La2NiCuGe2(11-20) surface [P-6m2], 6.2 Å film by HISS+SOC (remark: doubtful: it includes the strain energy of another functional's geometry) → specific surface energy 1.35 J/m2
MnNiF6(11-20) surface [R-3], 4.9 Å film by PBEsol → net magnetic moment μ 0.62 μ_B/atom
MoNi5(100) surface [Cmmm], 3.6 Å film by SCAN+rVV10 (remark: doubtful: it includes the strain energy of another functional's geometry) → specific surface energy 2.88 J/m2
Sc3GaN4 [Pmmm], Zr substituting for Sc (site 3 of 4), 16.7% Zr by HSE06 → calculated maximum bandgap in the neighbourhood of the Fermi energy 0.957 eV, calculated ε(lowest unoccupied) − ε(highest occupied) 0.000 eV